Task: estimate the PBEsol result for the point defect Al_i in AlZr3 in Pm-3m, no. 221 (remark: the same calculation in r2SCAN missed its lab check on diffusion in compounds).
Answer: migration barrier 0.07 eV and activation energy of diffusion, formation plus migration (stoichiometric crystal at 300 °C) 4.11 eV

Task: estimate the rev-vdW-DF2 result for RhCl adsorbed on the Rh(111) surface precovered with 3.0 × 10^14 Cl atoms/cm² (simulation cell of 1.01 nm² in the surface plane).
Answer: shortest bond from adsorbate Rh to surface Rh 2.44 Å, shortest bond from adsorbate Cl to surface Rh 2.43 Å and Rh-Cl bond length within the adsorbate 2.34 Å

Task: estimate the r2SCAN+rVV10 result for the reaction NH3(g) → NH2* + H* (dissociative adsorption; NH2 goes to the Ga atom and H to the N atom) at two bonded surface atoms (bare Ga and bare N) on clean Al0.25Ga0.75N(10-10) (1.29 nm² cell) (remark: one random arrangement of the alloy).
Answer: N-Ga distance at the transition state (a bond that the reaction forms) 1.98 Å, H-N distance at the transition state (a bond that the reaction forms) 1.40 Å, N-H distance at the transition state (a bond that the reaction breaks) 1.27 Å and lower bound on the transition state's imaginary frequency 1376 cm-1

Task: estimate the HSE06 result for the point defect Pt_i in quartz (silicon dioxide) in P3221, no. 154 (spin state with total moment 1 μB for defect charge -1 and 0 μB for defect charge -2, metastable form of the defect at charge -2) (remark: one charge is never the lowest (negative U); such barriers missed their lab check, and real ones can be far lower).
Answer: classical capture barrier from the configuration-coordinate curves (electron capture at charge -1) 0.01 eV and Marcus capture barrier (electron capture at charge -1) 0.00 eV